DFT results

* second transition state in the aqueous cleavage of the Si-C bond of SiF-CH2 at a corner of the cage Si4(CH2)6, whose other corners bear H (a cluster model of SiC) by water, 3 further explicit waters, in pure water, associative path; at this point: 2 H transfers: B3LYP-D4/C-PCM Si–C distance to the leaving group 1.992 Å, abs(ν_imag) 413 cm-1
* gaseous SiPhF3⁻, doublet, anion of: trifluoro(phenyl)silane: ωB97X-D3(BJ) (remark: the ion is at best metastable) distance from central Si to ligand C 1.762 Å, distance from central Si to ligand F 1.621 Å, smallest C–Si–F bond angle 114 °, largest carbon–silicon–fluorine bond angle 120 °, minimum F-Si-F angle 100 °, maximum F–Si–F valence angle 106 °
* gaseous Si(nPr)F3: PBE0-D3(BJ) Si-L bond length (L bound through C) 1.833 Å, Si-L bond length (L bound through F) 1.581 Å, q_IAO of the central Si 1.94 e, Bader charge of the central Si atom 3.20 e
* first transition state in the aqueous cleavage of the Si-C bond of Si(OH)3-CH2SiH3 (a cluster model of SiC or SiCO) by F⁻, no further explicit waters, etchant at 1 mol/L, associative path; at this point: Si-F forms: B3LYP-D4/C-PCM Si–C distance to the leaving group 1.860 Å, abs(ν_imag) 184 cm-1, d(Si–F) of the forming bond 2.311 Å, angle between the incoming and leaving groups at the reaction center 85 °
* second transition state in the aqueous cleavage of the Si-C bond of Si(OH)3-CH(SiH3)2 (a cluster model of SiC or SiCO) by F⁻, 3 further explicit waters, etchant at 1 mol/L, associative path; at this point: Si-C breaks and H transfer: B3LYP-D4/C-PCM Si–C distance to the leaving group 2.851 Å, abs(ν_imag) 175 cm-1
* the first transition state in the aqueous cleavage of the Si-C bond of Si(OH)3-CH2SiH3 (a cluster model of SiC or SiCO) by acid hydrolysis with H3O⁺, 6 further explicit waters, etchant at 1 mol/L, direct path with no adduct; at this point: H transfer: B3LYP-D4/C-PCM Si–C distance to the leaving group 1.934 Å, abs(ν_imag) 1190 cm-1
* gaseous SiMeBr2⁻, singlet, anion of: dibromo(methyl)silicon: ωB97X-D3(BJ) interatomic distance d(Si-C) 1.921 Å, distance from central Si to ligand Br 2.391 Å, Br–Si–Br angle 99 °, bond angle ∠(Br–Si–C) 95 °
* intermediate in the aqueous cleavage of the Si-C bond of Si(OH)2F-CH3 (a cluster model of a low-k organosilicate) by F⁻, 3 further explicit waters, etchant at 1 mol/L, associative path; at this point: adduct: B3LYP-D4/C-PCM Si–C distance to the leaving group 1.872 Å
* second transition state in the aqueous cleavage of the Si-C bond of Si(OH)3-CH2SiH3 (a cluster model of SiC or SiCO) by HF2⁻, 6 further explicit waters, etchant at 1 mol/L, associative path; at this point: Si-C breaks and 3 H transfers: B3LYP-D4/C-PCM Si–C distance to the leaving group 2.757 Å, abs(ν_imag) 276 cm-1
* second transition state in the aqueous oxidation of the Si-C bond of Si(OSiH3)3-CH3 (a cluster model of a low-k organosilicate) by H2O2 with F⁻, 3 further explicit waters, etchant at 1 mol/L, its parts already together, multistep oxidation; at this point: C-O forms, Si-C breaks, O-O breaks and H transfer: B3LYP-D4/C-PCM Si–C distance to the leaving group 2.028 Å, abs(ν_imag) 587 cm-1
* intermediate in the aqueous cleavage of the Si-C bond of SiF3-CH(SiH3)2 (a cluster model of SiC or SiCO) by HF, 3 further explicit waters, etchant at 1 mol/L, associative path; at this point: adduct: B3LYP-D4/C-PCM Si–C distance to the leaving group 1.864 Å
* intermediate in the aqueous oxidation of the Si-C bond of Si(OH)3-CH2SiH3 (a cluster model of SiC or SiCO) by H2O2 with F⁻, 3 further explicit waters, etchant at 1 mol/L, its parts already together, multistep oxidation; at this point: adduct: B3LYP-D4/C-PCM Si–C distance to the leaving group 1.879 Å
* second intermediate in the aqueous cleavage of the Si-C bond of SiF3-CH3 (a cluster model of a low-k organosilicate) by HF2⁻, 2 further explicit waters, etchant at 1 mol/L, associative path; at this point: adduct: B3LYP-D4/C-PCM Si–C distance to the leaving group 1.910 Å
* silylation channel of the gas-phase SiH(CH3)3 + SiH4 reaction leading to CH3SiH(CH3)SiH3 + CH4: ωB97X-D3(BJ) Si–C interatomic distance for the bond that reacts in the first reactant 1.87 Å, first-reactant Mayer bond order for the Si–C bond that undergoes reaction 1.11, Hirshfeld partial charge on the Si atom of the first reactant 0.36 e, reacting H-Si bond distance in reactant 2 1.48 Å, Mayer bond order (MBO) of the reactive H–Si bond in the second reactant 0.96
* post-reaction complex for the gas-phase silyl transfer Ni(CH2CHCH2)2 + Si2H6 → Ni(CH2CHCH2)(SiH3) + SiH3CH2CHCH2, spin multiplicity 1: ωB97X-D3(BJ) Si–C separation for the bond created by the reaction 1.87 Å, MBO of the Si–C bond that forms in the reaction 1.05
* the second intermediate in the aqueous cleavage of the Si-C bond of Si(CH2SiH3)2(OH)-CH2SiH3 (a cluster model of SiC or SiCO) by HF, 3 further explicit waters, etchant at 1 mol/L, dissociative path; at this point: with the bond broken and nothing in its place: B3LYP-D4/C-PCM Si–C distance to the leaving group 3.944 Å
* gaseous SiMe(NH2)2⁺, singlet, cation of: diamido(methyl)silicon: ωB97X-D3(BJ) interatomic distance d(Si-C) 1.822 Å, distance from central Si to ligand N 1.649 Å, bond angle ∠(C–Si–N) 121 °, N–Si–N angle 118 °
* gaseous SiMe3I, name: iodotrimethylsilane: ωB97X-D3(BJ) distance from central Si to ligand C 1.862 Å, interatomic distance d(Si-I) 2.450 Å, C–Si–C angle 112 °, bond angle ∠(C–Si–I) 107 °
* the first transition state in the aqueous cleavage of the Si-C bond of Si(OH)3-CH2SiH3 (a cluster model of SiC or SiCO) by NH2O⁻, 3 further explicit waters, etchant at 1 mol/L, associative path; at this point: Si-O forms: B3LYP-D4/C-PCM Si–C distance to the leaving group 1.867 Å, abs(ν_imag) 124 cm-1, d(Si–O) of the forming bond 2.324 Å, angle between the incoming and leaving groups at the reaction center 83 °
* first transition state in the aqueous cleavage of the Si-C bond of Si(OH)3-CH2SiH3 (a cluster model of SiC or SiCO) by water (helped by ethylenediamine), 3 further explicit waters, etchant at 1 mol/L, associative path; at this point: Si-O forms and H transfer: B3LYP-D4/C-PCM Si–C distance to the leaving group 1.879 Å, abs(ν_imag) 242 cm-1, d(Si–O) of the forming bond 1.959 Å, angle between the incoming and leaving groups at the reaction center 88 °
* gaseous Si(nBu)Cl3⁻, doublet, anion of: butyltrichlorosilane: ωB97X-D3(BJ) distance from central Si to ligand C 1.890 Å, minimum Si–Cl distance between central atom and ligand 2.121 Å, longest centre–ligand distance r_max(Si–Cl) 2.286 Å, smallest C–Si–Cl bond angle 96 °, largest carbon–silicon–chlorine bond angle 104 °, minimum Cl-Si-Cl angle 99 °
* transition state of the gas-phase reaction Hf(CH3)2Cp2 + cyclo[CH2SiH2CH2SiH2] → Hf(CH2SiH2CH2SiH2CH3)(CH3)Cp2, singlet path; second reactant: a molecular model of a carbosilane ring of two Si; surface modeled: a low-k organosilicate: ωB97X-D3(BJ) (remark: another of the model's groups binds in the highest saddle, which may lie too low) bond-forming Si···C distance 2.18 Å, Mayer bond index for the forming Si-C bond 0.56
* first transition state in the aqueous cleavage of the Si-C bond of SiF3-CH3 (a cluster model of a low-k organosilicate) by HF, 2 further explicit waters, etchant at 1 mol/L, associative path; at this point: Si-F forms and H transfer: B3LYP-D4/C-PCM Si–C distance to the leaving group 1.835 Å, abs(ν_imag) 250 cm-1, d(Si–F) of the forming bond 2.215 Å, angle between the incoming and leaving groups at the reaction center 82 °
* first transition state in the aqueous cleavage of the Si-C bond of Si(OH)3-CH2NH2 (a cluster model of a low-k film, as made or after a plasma) by HF, 3 further explicit waters, etchant at 1 mol/L, associative path; at this point: Si-F forms: B3LYP-D4/C-PCM Si–C distance to the leaving group 1.891 Å, abs(ν_imag) 168 cm-1, d(Si–F) of the forming bond 2.262 Å, angle between the incoming and leaving groups at the reaction center 84 °